Calculated properties

PET-OMat-S (machine-learned potential) run on Ir2InB (Cmcm), -1% uniaxial strain along [010] finished: cell volume per atom = 14.0 A^3/atom